First-principles data

Calculations on Pd3In2Sn3 (R-3m) (at 5 GPa) with DFT-HSE06 yield a density of states within about 0.2 eV of the Fermi energy of 0.314 states/eV per atom.
Calculations on tetragonal InPd$_6$V (P4/mmm) (at 5 GPa) with WC yield a density of states within about 0.2 eV of the Fermi energy of 0.566 states/eV per atom, a spin polarization near the Fermi level of 42.39 % and a maximum spin magnetic moment on a single atom of 0.549 Bohr magnetons.
With SCAN+rVV10, we obtain for rhombohedral CoV$_3$Hf$_2$ (R$\bar{3}$m) (at 15 GPa) a density of states within about 0.2 eV of the Fermi energy of 0.745 states/eV per atom.
Calculations on trigonal GaInSSe$_2$ (P3m1) with optB88-vdW yield a density of states within about 0.2 eV of the Fermi energy of 0.188 states/eV per atom.
With DFT-PBEsol, we obtain for rutile-type palladium(II) fluoride (P4$_2$/mnm) (started as Pnnm) a density of states within about 0.2 eV of the Fermi energy of 0.787 states/eV per atom and a ΔE relative to the rutile structure of 0.010 meV atom⁻¹.
Calculations on Fe3RhSi4 (R3) with DFT-PBEsol yield a density of states within about 0.2 eV of the Fermi energy of 0.755 states/eV per atom, a spin polarization near the Fermi level of 21.15 %, a VRH shear modulus G of 113.3 GPa, an E$_{VRH}$ of 291.1 GPa, a C$_{11}$ of 373.5 GPa and a C$_{12}$ of 143.1 GPa.
Calculations on B2 HfRu (Pm-3m) with LAK yield a density of states within about 0.2 eV of the Fermi energy of 0.148 states/eV per atom.
With DFT (LDA), we obtain for trigonal Sn$_2$PdNi$_2$ (P3m1) (+1% biaxial strain in the (0001) plane) a density of states within about 0.2 eV of the Fermi energy of 0.461 states/eV per atom.